Simulation summary

With DD-PBE0 on HSE06 geometries, we obtain for Ca on Zr's site next to Ta on Zr's site in monoclinic ZrO2 (space group P21/c) (charge -2, spin 1/2, about C1 symmetry, nucleus: Zr with 7 O at 2.06 to 2.27 Å, 3.43 Å from the atom with the most spin) (remark: not checked against measurements) a C$_Q$(⁹¹Zr) of -23.5 MHz.
Calculations on the Mg–W complex (Mg$_{\mathrm{Hf}}$–W$_{\mathrm{Hf}}$) in HfO$_4$Zr (space group Pc, #7) (polar orthorhombic phase, Hf and Zr in alternate (001) planes, charge -1, spin 1/2, about C1 symmetry, nucleus: Zr with 7 O at 2.02 to 2.26 Å, 3.44 Å from the atom with the most spin) with DFT-HSE06 (remark: not checked against measurements; the sign means little, as η is near 1) yield a C$_Q$(⁹¹Zr) of -21.6 MHz and a quadrupole asymmetry parameter of 0.96.